| compound | space group | theory | one-shot GW bandgap before subtracting the exciton binding energy [eV] |
|---|---|---|---|
| Li3AlP2 | Ibam | G₀W₀@r²SCAN, before the exciton | 2.66 |